Simulation summary

compound & symmetry & theory & hole effective mass (harmonic mean over directions) [m_0] \\
\hline
monoclinic Mg$_2$Ge$_2$As$_3$P & C2 & LAK & 0.246 \\